Calculated properties

| crystal | symmetry | case | method | remark | result |
|---|---|---|---|---|---|
| Ti2RuZn | #123 | - | AM05 | - | density of states within about 0.2 eV of the Fermi level 0.436 states/eV per atom; mean Fermi velocity 3.090 10⁵ m/s |
| NiAg2In4 | R-3m | - | r2SCAN | - | density of states within about 0.2 eV of the Fermi level 0.416 states/eV per atom |
| Nb2CSi | #44 | on the lattice of W2CSi | HSE06 | doubtful: the cells may differ in a second way, such as a distortion that only some of them made, so their differences needn't come from the stated change | density of states within about 0.2 eV of the Fermi level 0.292 states/eV per atom; mean Fermi velocity 4.009 10⁵ m/s |
| MgTi5 | #187 | - | HSEsol | - | density of states within about 0.2 eV of the Fermi level 0.536 states/eV per atom |
| LaNiCuSi2 | #119 | on the lattice of ZrNiCuSi2 | r2SCAN | - | density of states within about 0.2 eV of the Fermi level 0.539 states/eV per atom; Drude plasma energy (mean over directions) 4.548 eV; Drude plasma energy (in the basal plane) 4.151 eV; Drude plasma energy (along c) 5.254 eV; resistivity times mean free path, ρλ (mean over directions) 10.99 10⁻¹⁶ Ω m²; resistivity times mean free path, ρλ (in the basal plane) 11.32 10⁻¹⁶ Ω m² |
| L12 Pt3Ag | Pm-3m | - | SG4 | - | density of states within about 0.2 eV of the Fermi level 0.868 states/eV per atom |
| Hf2TaAu | P4/mmm | - | HSE06 | doubtful: it relaxed to a cell whose proportions differ from the given one's by over 8% | density of states within about 0.2 eV of the Fermi level 0.485 states/eV per atom; mean Fermi velocity 5.658 10⁵ m/s |
| AgAl3 | Pmmm | - | PBEsol | - | density of states within about 0.2 eV of the Fermi level 0.325 states/eV per atom; shear modulus (Hill average) 29.11 GPa; Young's modulus (Hill average) 78.99 GPa; Poisson's ratio (Hill average) 0.357; longitudinal speed of sound in a polycrystal 5.220 km/s; transverse speed of sound in a polycrystal 2.463 km/s |
| ZrNb4 | #12 | on the lattice of TiNb4 | WC | - | density of states within about 0.2 eV of the Fermi level 1.534 states/eV per atom |
| CaAg2In | #225 | on the lattice of YAg2In | LDA (VWN) | - | density of states within about 0.2 eV of the Fermi level 0.432 states/eV per atom |
| TiW3B4 | #25 | - | HSE06 | - | density of states within about 0.2 eV of the Fermi level 0.263 states/eV per atom |
| Sn2Hg2STe2Se | #6 | - | r2SCAN+rVV10 | - | density of states within about 0.2 eV of the Fermi level 0.307 states/eV per atom |
| InGaPSb | #160 | - | mBEEF | - | density of states within about 0.2 eV of the Fermi level 0.118 states/eV per atom |
| ZrCu2Ni2Ga | #44 | - | r2SCAN | - | density of states within about 0.2 eV of the Fermi level 0.693 states/eV per atom |
| Zn5Pb | #155 | - | r2SCAN | - | density of states within about 0.2 eV of the Fermi level 0.233 states/eV per atom; shear modulus (Hill average) 9.46 GPa; Young's modulus (Hill average) 26.94 GPa; elastic constant C11 99.00 GPa; elastic constant C12 67.16 GPa; elastic constant C13 39.98 GPa |
| Cu2HgGeSTe2Se | #8 | - | PBEsol | - | density of states within about 0.2 eV of the Fermi level 0.101 states/eV per atom; shear modulus (Hill average) 22.08 GPa; Young's modulus (Hill average) 59.07 GPa; Poisson's ratio (Hill average) 0.337; longitudinal speed of sound in a polycrystal 3.716 km/s; transverse speed of sound in a polycrystal 1.841 km/s |
| VAu3 | #123 | - | WC | not the ground state; doubtful | density of states within about 0.2 eV of the Fermi level 0.877 states/eV per atom; mean Fermi velocity 3.871 10⁵ m/s |
| ZrGaSe | #129 | - | WC | - | density of states within about 0.2 eV of the Fermi level 0.505 states/eV per atom |
| LaCuZnAl2 | I-4m2 | - | r2SCAN+D4 | - | density of states within about 0.2 eV of the Fermi level 0.398 states/eV per atom |
| TaW2Mo2C5 | #156 | - | WC | - | density of states within about 0.2 eV of the Fermi level 0.284 states/eV per atom |
| HfTi5C3 | #157 | - | LDA | - | density of states within about 0.2 eV of the Fermi level 0.768 states/eV per atom |
| tetragonal Pt2Si | - | - | LDA | - | density of states within about 0.2 eV of the Fermi level 0.337 states/eV per atom; mean Fermi velocity 7.951 10⁵ m/s |
| Y2NiZn | #38 | - | MS-B86bl | - | density of states within about 0.2 eV of the Fermi level 0.890 states/eV per atom; mean Fermi velocity 2.826 10⁵ m/s |
| NiLi7 | #225 | - | MS-B86bl | - | density of states within about 0.2 eV of the Fermi level 0.443 states/eV per atom |